compound, symmetry, functional, result
NiPdSi2, "Pmc2_1, orthorhombic", r²SCAN, magnitude of C_Q(Pd) 46.0 MHz; max. NQR freq. (Pd) 13.1 MHz
Li2SrCaCl6, "R3, rhombohedral", r2SCAN+rVV10, magnitude of C_Q(Ca) 0.796 MHz; max. NQR freq. (Ca) 0.171 MHz
NbNiRhZn, "I-4m2, tetragonal", r²SCAN, magnitude of C_Q(Zn) 2.57 MHz; max. NQR freq. (Zn) 0.771 MHz
Ba2RhCuGa6, "R-3m, rhombohedral", r²SCAN, magnitude of C_Q(Ga) 34.8 MHz; max. NQR freq. (Ga) 17.7 MHz
SrGeTeO6, "P312, trigonal", r²SCAN, magnitude of C_Q(O) 6.23 MHz; max. NQR freq. (O) 1.69 MHz
Ba3ScAl2O8, C2/m, r²SCAN, magnitude of C_Q(Al) 2.05 MHz; max. NQR freq. (Al) 0.612 MHz
Ba2LaRh9, "R-3m, rhombohedral", r²SCAN, magnitude of C_Q(La) 57.8 MHz; max. NQR freq. (La) 12.4 MHz
CuAu4Ge, C2/m, r²SCAN, magnitude of C_Q(Ge) 33.4 MHz; max. NQR freq. (Ge) 5.50 MHz
LaPdSi2, "Cmcm, orthorhombic", r²SCAN, magnitude of C_Q(Pd) 39.6 MHz; max. NQR freq. (Pd) 11.2 MHz
copper indium disulfide, "R3m, rhombohedral", r²SCAN, magnitude of C_Q(In) 217 MHz; max. NQR freq. (In) 36.2 MHz
LaInAs, "P4/nmm, tetragonal", r2SCAN+rVV10, magnitude of C_Q(In) 125 MHz; max. NQR freq. (In) 20.8 MHz; electric field gradient V_zz at As 12.2 ×10²¹ V/m²; EFG asymmetry parameter η at the As site 0.00; magnitude of C_Q(As) 91.8 MHz; max. NQR freq. (As) 45.9 MHz
Co2In2Ga, Immm, r²SCAN, magnitude of C_Q(In) 156 MHz; max. NQR freq. (In) 25.4 MHz; electric field gradient V_zz at Ga 15.1 ×10²¹ V/m²; EFG asymmetry parameter η at the Ga site 0.82; magnitude of C_Q(Ga) 62.5 MHz; max. NQR freq. (Ga) 34.5 MHz
Sr2Cu(AsO4)2, "C2/m, monoclinic", r2SCAN+U, magnitude of C_Q(Cu) 46.1 MHz; max. NQR freq. (Cu) 23.2 MHz; electric field gradient V_zz at As 5.67 ×10²¹ V/m²; EFG asymmetry parameter η at the As site 0.90; magnitude of C_Q(As) 42.7 MHz; max. NQR freq. (As) 24.0 MHz
Th3P4-type Th3As4, -, r2SCAN+rVV10, magnitude of C_Q(As) 8.05 MHz; max. NQR freq. (As) 4.03 MHz
CHF2KO4S2, "P2_1/c, monoclinic", r2SCAN+rVV10, magnitude of C_Q(H) 0.194 MHz; max. NQR freq. (H) 0.154 MHz; electric field gradient V_zz at C -4.54 ×10²¹ V/m²; EFG asymmetry parameter η at the C site 0.66
RbNaCa2Cl6, "R3, rhombohedral", r2SCAN+rVV10, magnitude of C_Q(Na) 0.470 MHz; max. NQR freq. (Na) 0.235 MHz